{"formula": "Cu substituting for Sc at the Σ3 (112)[1-10] symmetric tilt grain boundary in L12 Al3Sc", "case": "substituting for Sc 3.0 Å from the boundary plane, one solute atom per 1.64 nm²", "xc": "r²SCAN", "remark": "not checked against measurements", "segregation energy from a substitutional site in bulk Al3Sc (negative if bound) [eV]": -0.34}